formula & case & theory & remark & result \\
\hline
bare Co(0001) & ordered monolayer of the sulfonic acid C10H5F17O3S (R-SO3H → RSO3* + ½ H2, R = 1H,1H,2H,2H-perfluorodecyl), 3.17 molecules per nm², 1 per cell & rev-vdW-DF2 & this kind of calculation missed its lab check; such changes were mostly too negative & work-function modification Δϕ due to the coating -0.55 eV \\
bare β-Mo$_2$N(001) & ordered monolayer of the thiol C12H26S (R-SH → RS* + ½ H2, R = dodecyl), areal density 3.69 nm⁻², 2-molecule supercell & rev-vdW-DF2 & this kind of calculation missed its lab check; r2SCAN+rVV10's magnetism here may be an artefact; such changes were mostly too negative & work-function modification Δϕ due to the coating -0.89 eV \\
bare rutile SnO$_2$(110) & ordered monolayer of the thiol C6H6S (R-SH → RS* + H*, R = phenyl, H* on a surface anion), areal density 2.33 nm⁻², 1-molecule supercell & BEEF-vdW on rev-vdW-DF2 geometries & this kind of calculation missed its lab check; sensitive to the slab's thickness; such changes were mostly too negative & change in work function after coating, taken as the vacuum-level step with band bending neglected -1.08 eV \\
bare tetragonal SrTiO3(001), TiO2-ended & ordered monolayer of C6H6O (R-OH → RO* + H*, R = phenyl, H* on a surface anion), 4.95 molecules per nm², 3 per cell & rev-vdW-DF2 & this kind of calculation missed its lab check; such changes were mostly too negative & change in work function after coating, taken as the vacuum-level step with band bending neglected -0.53 eV \\
pristine α-Al$_2$O$_3$(0001) & ordered monolayer of the carboxylic acid C12H25NO2 (R-COOH → RCOO* + H*, R = 11-aminoundecyl, H* on a surface anion), areal density 5.11 nm⁻², 1-molecule supercell & BEEF-vdW on rev-vdW-DF2 geometries & this kind of calculation missed its lab check; such changes were mostly too negative & change in work function after coating, taken as the vacuum-level step with band bending neglected -0.41 eV \\
(110) face of bare tungsten & ordered monolayer of the carboxylic acid C12H25NO2 (R-COOH → RCOO* + ½ H2, R = 11-aminoundecyl), areal density 4.72 nm⁻², 1-molecule supercell & r2SCAN+rVV10 on rev-vdW-DF2 geometries & this kind of calculation missed its lab check; such changes were mostly too negative; a carboxylate has bent over, and binds through its carbon too & work-function modification Δϕ due to the coating -2.08 eV \\
ZrO$_2$(001) (monoclinic, clean surface) & ordered monolayer of C6H6O (R-OH → RO* + H*, R = phenyl, H* on a surface anion), areal density 3.73 nm⁻², 1-molecule supercell & r2SCAN+rVV10 on rev-vdW-DF2 geometries & this kind of calculation missed its lab check; such changes were mostly too negative; the surface may rebuild to a lower form & change in work function after coating, taken as the vacuum-level step with band bending neglected -0.68 eV \\
Si(111), with one OH on each top Si atom & ordered monolayer of the aminosilane C16H37NSi (O-H* + R-SiMe2(NMe2) → O-SiMe2R* + HNMe2, R = dodecyl), areal density 2.61 nm⁻², 1-molecule supercell & optB88-vdW on rev-vdW-DF2 geometries & this kind of calculation missed its lab check; such changes were mostly too negative & change in work function after coating, taken as the vacuum-level step with band bending neglected -0.19 eV \\
clean ZrN(100) surface & ordered monolayer of the phosphonic acid C4H11O3P (R-PO(OH)2 → RPO3H* + ½ H2, R = butyl), areal density 3.18 nm⁻², 1-molecule supercell & rev-vdW-DF2 & this kind of calculation missed its lab check; such changes were mostly too negative & work-function modification Δϕ due to the coating 0.21 eV \\
bare ZnO(10$\bar{1}$0) in the wurtzite structure & ordered monolayer of the carboxylic acid C7H6O2 (R-COOH → RCOO* + H*, R = phenyl, H* on a surface anion), areal density 3.98 nm⁻², 2-molecule supercell & BEEF-vdW on rev-vdW-DF2 geometries & this kind of calculation missed its lab check; such changes were mostly too negative & change in work function after coating, taken as the vacuum-level step with band bending neglected -0.66 eV \\
(110) face of bare copper & ordered monolayer of the carboxylic acid C11H5F17O2 (R-COOH → RCOO* + ½ H2, R = 1H,1H,2H,2H-perfluorodecyl), areal density 3.19 nm⁻², 2-molecule supercell & BEEF-vdW on rev-vdW-DF2 geometries & this kind of calculation missed its lab check; such changes were mostly too negative; a thicker slab binds a little more weakly & work-function modification Δϕ due to the coating 1.40 eV \\
uncoated θ-TaN(0001) whose outermost layer is Ta & ordered monolayer of the thiol C8H18S (R-SH → RS* + ½ H2, R = octyl), areal density 3.84 nm⁻², 2-molecule supercell & BEEF-vdW on rev-vdW-DF2 geometries & this kind of calculation missed its lab check; such changes were mostly too negative & work-function modification Δϕ due to the coating -1.85 eV \\
(0001) face of bare ruthenium & ordered monolayer of the phosphonic acid C7H9O3P (R-PO(OH)2 → RPO3H* + ½ H2, R = benzyl), areal density 3.17 nm⁻², 1-molecule supercell & r2SCAN+rVV10 on rev-vdW-DF2 geometries & this kind of calculation missed its lab check; such changes were mostly too negative & work-function modification Δϕ due to the coating -1.98 eV \\
(111) face of bare aluminum & ordered monolayer of the carboxylic acid C13H10O2 (R-COOH → RCOO* + ½ H2, R = biphenyl-4-yl), areal density 4.84 nm⁻², 2-molecule supercell & r2SCAN+rVV10 on rev-vdW-DF2 geometries & this kind of calculation missed its lab check; such changes were mostly too negative; a thicker slab binds a little more weakly & work-function modification Δϕ due to the coating -1.77 eV \\
bare rutile GeO$_2$(110) & ordered monolayer of the phosphonic acid C6H7O3P (R-PO(OH)2 → RPO3H* + H*, R = phenyl, H* on a surface anion), areal density 3.74 nm⁻², 2-molecule supercell & BEEF-vdW on rev-vdW-DF2 geometries & this kind of calculation missed its lab check; sensitive to the slab's thickness; such changes were mostly too negative; a proton has passed between the heads, so the equation gives their average form & change in work function after coating, taken as the vacuum-level step with band bending neglected -2.62 eV \\
clean GaN(10$\bar{1}$0) surface & ordered monolayer of the phosphonic acid C2H7O3P (R-PO(OH)2 → RPO3H* + H*, R = ethyl, H* on a surface anion), areal density 2.43 nm⁻², 2-molecule supercell & rev-vdW-DF2 & this kind of calculation missed its lab check; such changes were mostly too negative; protons moved, so the layer isn't quite the equation's product & change in work function after coating, taken as the vacuum-level step with band bending neglected 0.45 eV \\
bare Ag(111) & ordered monolayer of the phosphonic acid C7H9O3P (R-PO(OH)2 → RPO3H* + ½ H2, R = benzyl), 3.47 molecules per nm², 1 per cell & rev-vdW-DF2 & this kind of calculation missed its lab check; such changes were mostly too negative & work-function modification Δϕ due to the coating -0.56 eV \\
WO$_3$(001) (monoclinic, clean surface) & ordered monolayer of the carboxylic acid C7HF5O2 (R-COOH → RCOO* + H*, R = pentafluorophenyl, H* on a surface anion), areal density 1.84 nm⁻², 1-molecule supercell & rev-vdW-DF2 & this kind of calculation missed its lab check; such changes were mostly too negative; protons moved, so the layer isn't quite the equation's product & change in work function after coating, taken as the vacuum-level step with band bending neglected -0.81 eV \\
bare AlN(10-10) & ordered monolayer of the phosphonic acid C18H39O3P (R-PO(OH)2 → RPO3H* + H*, R = octadecyl, H* on a surface anion), 2.59 molecules per nm², 2 per cell & BEEF-vdW on rev-vdW-DF2 geometries & this kind of calculation missed its lab check; such changes were mostly too negative; protons moved, so the layer isn't quite the equation's product & change in work function after coating, taken as the vacuum-level step with band bending neglected 1.22 eV \\
bare Au(111) & ordered monolayer of the carboxylic acid C13H10O2 (R-COOH → RCOO* + ½ H2, R = biphenyl-4-yl), 3.92 molecules per nm², 2 per cell & rev-vdW-DF2 & this kind of calculation missed its lab check; such changes were mostly too negative; without the herringbone reconstruction & work-function modification Δϕ due to the coating -1.13 eV \\
(111) face of bare platinum & ordered monolayer of the phosphonic acid C6H7O3P (R-PO(OH)2 → RPO3* + H2, R = phenyl), areal density 4.28 nm⁻², 2-molecule supercell & optB88-vdW on rev-vdW-DF2 geometries & this kind of calculation missed its lab check; such changes were mostly too negative; noisy by about 0.05 eV & work-function modification Δϕ due to the coating -1.75 eV \\
bare Ta(110) & ordered monolayer of the amine C12H27N (R-NH2 → RNH2*, R = dodecyl), 4.35 molecules per nm², 1 per cell & rev-vdW-DF2 & this kind of calculation missed its lab check; such changes were mostly too negative & work-function modification Δϕ due to the coating -2.82 eV \\
4H-SiC(0001), with one OH on each top Si atom & ordered monolayer of the silanetriol C11H26O4Si (O-H* + R-Si(OH)3 → O-Si(OH)2R* + H2O, R = 11-hydroxyundecyl), areal density 3.49 nm⁻², 2-molecule supercell & rev-vdW-DF2 & this kind of calculation missed its lab check; on the hexagonally stacked one of this polytype's two terraces; such changes were mostly too negative; the silanes aren't cross-linked; the uncoated slab has two close forms, which differ in work function & change in work function after coating, taken as the vacuum-level step with band bending neglected 1.35 eV \\
Ge(111), with one H on each top Ge atom & ordered monolayer of the alkene C14H28 (Ge-H* + R-CH=CH2 → Ge-CH2CH2R*, R = dodecyl), 4.81 molecules per nm², 2 per cell & rev-vdW-DF2 & this kind of calculation missed its lab check; such changes were mostly too negative & change in work function after coating, taken as the vacuum-level step with band bending neglected -0.88 eV \\